PBE-D4 gives the ATS-type SiO$_{2}$ molecular sieve at 8 bar and 360 K (5% Cl$_{2}$, bal. N$_{2}$, swing to P$_{low}$ = 0.02 bar) an uptake difference q$_{ads}$ − q$_{des}$ of 1.48 mmol/g.
PBE-D4 gives the ATS-type BPO$_{4}$ molecular sieve at 3 bar and 412 K (5% Cl$_{2}$, bal. N$_{2}$, swing to P$_{low}$ = 0.02 bar) an uptake difference q$_{ads}$ − q$_{des}$ of 0.583 mmol/g.
PBE-D4 gives CAN-type AlPO4 at 325 K and 3 bar (10% CF4 in N2, emptied to 0.02 bar) an uptake difference q$_{ads}$ − q$_{des}$ of 0.484 mmol/g.